1. quartz (silica) (space group P3₂21, trigonal), Naᵢ–Hf_Si center, charge 0, spin 1/2, about C1 symmetry, nucleus: O with 2 Si at 1.61 Å, 3.35 Å from the atom with the most spin: HSE (remark: this charge is never the stable one) ¹⁷O A_iso -30.5 MHz, electron–nuclear dipolar coupling constant T for ¹⁷O (A∥ = A_iso + 2T) -1.42 MHz, e²qQ/h for ¹⁷O -5.55 MHz, asymmetry parameter η 0.18, net spin within the atom's Voronoi cell 0.046 electrons, l = 0 projected spin population in the atom's PAW sphere 0.003 electrons
2. polar orthorhombic (Pca21) ZrO2 with Al on 6.25% of the cation sites and H on 3.12% of the anion sites, stress-free, one quasi-random Zr30Al2O62H2 cell: r2SCAN+rVV10 mean Bader charge on Al atoms 2.60 e, mean Bader charge on Zr atoms 2.68 e, mean Bader charge on O atoms -1.36 e, mean Bader charge on H atoms -0.60 e
3. bare C54-TiSi2(001), recoil ejection of Si from the surface, kick 25° from the outward normal at a random open azimuth to the Si atom, which has 4 Si-Ti and 3 Si-Si bonds to the surface and is outermost, 1.57 nm² cell at 0 K: r2SCAN molecular dynamics (remark: not checked against measurements; a weaker kick sends it skimming sideways, and might free it in the end; from the kinematics of one elastic head-on hit from behind, so not a sputtering threshold) lowest helium-ion bombardment energy capable of producing the threshold recoil 17.7 eV, lowest neon-ion bombardment energy capable of producing the threshold recoil 7.95 eV, lowest argon-ion bombardment energy capable of producing the threshold recoil 7.98 eV, lowest krypton-ion bombardment energy capable of producing the threshold recoil 10.3 eV, lowest xenon-ion bombardment energy capable of producing the threshold recoil 13.3 eV, knock-on threshold (incident electron energy) 91.0 keV
4. a-In-Zn-O (cation ratio In:Zn = 1:3), Zn atom (bonded to 4 O; 3.45 Å from the defect) at an O vacancy (charge 0; the missing O was bonded to 2 In and 1 Zn; nearest metals Zn at 1.2 Å, In at 1.9 Å, In at 2.1 Å, Zn at 3.2 Å and Zn at 3.4 Å): HSE06 on r2SCAN geometries (remark: such values missed their lab check; a learned potential made the glass) C_Q (e²qQ/h) of ⁶⁷Zn 12.7 MHz
5. a-In-Ga-O (cation ratio In:Ga = 2:1), O atom (bonded to 4 In; 2.78 Å from the defect) at interstitial H (charge -1; as H on metal; nearest metals Ga at 1.7 Å, In at 1.9 Å, In at 2.9 Å, In at 3.2 Å and Ga at 3.6 Å): LAK on r2SCAN geometries (remark: such values missed their lab check; a learned potential made the glass; usually not the lowest form at this charge) ¹⁷O quadrupole coupling C_Q (eQV_zz/h) 2.10 MHz
6. stibnite antimony trisulfide, W_Sb center, Wyckoff 4c, CN = 5 (S), d_avg = 2.70 Å: r2SCAN+rVV10 with HSE06 band edges (remark: spin-orbit coupling matters here, and is left out; less sure for a partly filled d or f shell; the carriers may be the host's own) charge-state transition level (0/2−) referenced to the VBM 1.45 eV, charge-state transition level (0/2−) under the CBM 0.37 eV
7. ligand redistribution SiHBr₃(g) + BH₃(g) → SiH₂Br₂(g) + BH₂Br(g): r2SCAN-D4//ωB97X-D3(BJ) (remark: not checked against measurements) enthalpy of reaction at 298 K -6.1 kJ mol⁻¹
8. baddeleyite (zirconia), V_O–Ti_Zr center, charge +2, on the O site with 3 Zr at 2.05 to 2.16 Å, atom: O with 1 Ti at 1.91 Å and 3 Zr at 2.17 to 2.33 Å, 1.9 Å from the defect: r²SCAN net Bader charge on O in the ground state -1.27 e, shift in the QTAIM atomic charge of O from its value in the defect-free crystal 0.09 e
9. hydroxylated α-Al2O3(0001), with 5.1 terminal OH and 5.1 bridging OH per nm², O atom (bonded to C, and to Al of the surface) of intact adsorbed acetic acid, coverage 0.73 per nm²: HSE06 ΔSCF on r2SCAN+rVV10 geometries (remark: not checked against measurements; a bond of the surface opens) O 1s BE shift (reference: O attached to C in AcOH vapor) 1.18 eV
10. reaction AlH2(Cp)* → AlH(Cp)* + H* on Al-terminated Ni2Al3(10-11): harmonic transition-state theory on RPBE//rev-vdW-DF2 lg(k_rev/s⁻¹) at 300 °C, site-normalised, unit coverages 8.8, log10 of the reactive sticking coefficient at 300 °C 0.0
11. zinc-blende indium phosphide, Inᵢ center, ground-state structure at each charge state q: r²SCAN isotropic elastic dipole in charge state +2 with the Fermi level at the VBM (positive for lattice expansion) 13.8 eV
12. N dangling bond (backed by two Si) with O in place of the N near the interface of Si₃N₄ on the polar faces of GaN, depth 2.7 Å in a-Si₃N₄ from interface 1 with the Ga face (0001) of GaN: r²SCAN (remark: one site in one model; not checked against measurements) passivation energy with atoms taken from or released to O₂ and N₂ molecules, E_F at mid-gap of GaN (negative exothermic) -4.49 eV
13. rhombohedral lanthanum aluminate (space group R3̄c, rhombohedral), V_O–Mg_Al center, charge +1, atom: O with 1 Al at 1.83 Å, 1 Mg at 1.90 Å and 4 La at 2.51 to 2.86 Å, 1.9 Å from the defect: r2SCAN ΔSCF (remark: such values missed their lab check) binding-energy shift of the O 1s photoemission peak from its position in the defect-free material -0.09 eV, O 1s BE shift due to initial-state effects, relative to the perfect lattice -0.10 eV, final-state term of the O 1s CLS (referenced to the defect-free bulk) 0.01 eV
14. cubic diamond (carbon), V_C–N_C center, total magnetic moment 0 μB for q = +1 and 1 μB for q = 0: HSE (remark: may be a broken-symmetry spin state) ΔQ (+1/0) 0.39 amu^½ Å, largest single-atom relaxation between charge states +1 and 0 0.04 Å
15. amorphous SiOCN containing 11 atomic percent hydrogen (modeled as Si₄₀O₄₀N₁₈C₁₀H₁₄), reaction Si-O + HBr → Si-Br + H-O of one molecule with one Si-O bond, at one 1.67 Å bond picked for a low product, with the attacked Si bonded to 3 O and 1 C, and the leaving O to 2 Si at an angle of 153° to the bond, before the molecule comes: r2SCAN+rVV10 (remark: the glass is a bond-switching model) Bader atomic charge Q of the attacked silicon centre 3.13 e, net atomic charge of the leaving O from Bader analysis -1.63 e
16. 4H-SiC (space group P63mc), B on Si's site next to S on C's site, 4H polytype, charge 0, spin 1/2, on the hexagonal site of C and the hexagonal site of Si, about Cs symmetry, nucleus: S with 1 B at 2.09 Å and 3 Si at 2.18 to 2.23 Å, part of the defect, 2.23 Å from the atom with the most spin: HSE (remark: the cell is far too small for this state; sensitive to the k-mesh) ³³S nuclear quadrupole coupling constant 2.90 MHz, asymmetry parameter η 0.56, net spin within the atom's Voronoi cell 0.023 electrons, l = 0 projected spin population in the atom's PAW sphere 0.009 electrons, p contribution to the site's PAW-sphere spin magnetisation 0.006 electrons, d-projected spin magnetization within the atom's PAW sphere 0.002 electrons